Calculated properties

β-Si3N4(0001) surface with 6.0 NH2 groups and 6.0 NH groups per nm², etch step (*N)2(*NH)SiBr + H2O(g) → (*N)2(*NH)Si(OH) + HBr(g) (H2O replacing Br), 1.50 nm² cell by HSE06-D3(BJ)//r2SCAN+rVV10 with a CCSD(T) cluster correction (remark: r2SCAN+rVV10 missed its lab check on barriers; the saddle may be that of another motion) => Ea (from the adsorbed state) 1.79 eV, ΔETS vs. isolated reactants 1.32 eV, backward barrier from the surface-bound products 1.64 eV